Calculated properties

Compound  Space group  Theory  Result
Na₅Zr₂F₁₃  C2/m  DFT-r2SCAN  hole mass (along b) 2.3 m_e; hole mass (at 9° from c) 47 m_e
La₄PrN₅  Immm  DFT-r2SCAN  hole mass (along b) 0.37 m_e; hole mass (along a) 1.2 m_e; hole mass (along c) 1.4 m_e
Ca₃CrTa₃N₈  R3̄m  DFT-r2SCAN  hole mass (in the ab plane) 0.80 m_e; hole mass (along c) 2.6 m_e
Fr₂MnF₅  P4/mmm  r2SCAN+U  hole mass (along c) 1.0 m_e
Rb₃K₂InI₆  C2/m  r2SCAN+rVV10  hole mass (along b) 3.0 m_e; hole mass (at 3° from c) 5.4 m_e; hole mass (at 3° from the normal to the bc plane) 18 m_e
4H-CdBr₂  -  r2SCAN+rVV10  hole mass (in the ab plane) 3.1 m_e; hole mass (along c) 2.6 m_e
C₈H₁₀Cu₂I₃NO₂  P1̄  r2SCAN+rVV10  hole mass (along a) 1.2 m_e; hole mass (at 2° from the normal to the ab plane) 46 m_e
UPuCl₆  R3̄  r2SCAN+U  hole mass (in the ab plane) 46 m_e; hole mass (along c) 30 m_e
NaZnPuO₅  C2/c  DFT-r2SCAN  hole mass (at 15° from a) 2.3 m_e; hole mass (along b) 2.8 m_e; hole mass (at 15° from the normal to the ab plane) 6.9 m_e
RaAu₂O₄  I4₁/a  DFT-r2SCAN  hole mass (in the ab plane) 4.6 m_e; hole mass (along c) 3.8 m_e
Sr₂NiMoO₆  I4/m  r2SCAN+U  hole mass (in the ab plane) 1.9 m_e
Rb₂ScPuS₄  P2/m  r2SCAN+rVV10  hole mass (along a) 12 m_e; hole mass (along b) 32 m_e
C2H7O8PSr  P21/c  r2SCAN+rVV10  hole mass (at 14° from the normal to the ab plane) 3.2 m_e; hole mass (at 14° from a) 12 m_e; hole mass (along b) 37 m_e
RbHgF4  C2/c  DFT-r2SCAN  hole mass (at 2° from a) 14 m_e
RbWBr₆  C2/c  r2SCAN+U+rVV10  hole mass (at 3° from c) 1.5 m_e; hole mass (along b) 2.0 m_e; hole mass (at 3° from the normal to the bc plane) 6.0 m_e
Zn₂Te₂O₇  P1  DFT-r2SCAN  hole mass (at 6° from [1−10]) 3.1 m_e; hole mass (at 6° from [11−1]) 14 m_e; hole mass (at 18° from [111]) 19 m_e